With ωB97M-V//ωB97X-D3(BJ), we obtain for the gas-phase bond fission of AlF2I yielding AlFI + F (remark: not checked against measurements) a D_0 of 6.55 eV.
Calculations on one Kr atom in a-SiO2 with r2SCAN on r2SCAN+rVV10 geometries (remark: not checked against measurements; a learned potential made the glass) yield an energy barrier for permeation from the gas phase to the highest saddle point on the most favourable path through the glass, median across 5 simulation cells of 1.90 eV and a median of ETS − E_min for diffusion over 5 cells (TS: highest point of the easiest path through the glass, min: lowest-energy site) of 1.91 eV.